Calculated properties

LiLuPtGe (F-43m)
functional: DFT-PBEsol
volume: 16.1 Å³ per atom